Crystal	Space group	System	Method	Remark	Net magnetic moment [μB per atom]
(0 0 1)-oriented Ni₂Cu surface	C2/c	6.1 Å film	HSE06 hybrid DFT	doubtful: the cells may be in different spin or electronic states, so their differences needn't come from the stated change	0.6
Fe₂Mn	P3̄m1	-	PBEsol+SOC	-	1.6
RbRuF₆	-	slab cut parallel to the (112̄0) plane, about 8 Å thick, with Cl for the outermost F	r2SCAN meta-GGA	-	0.4
Mg₃Tb	Fm3̄m	-	PBEsol+SOC	-	1.4
Fe₂Co₅	C2/m	-	DFT (PBEsol)	-	1.7
(101̄0)-oriented PdNiCu₂ surface	R3̄m	6.0 Å film	r2SCAN meta-GGA	-	0.2
(1 0 0)-oriented Sc₄FeCo₃ surface	I4/mmm	8.7 Å film	r2SCAN meta-GGA	doubtful	0.4
(0 0 1)-oriented MnGa₁₂ surface	Im3̄	7.5 Å film	HSE12s	-	0.3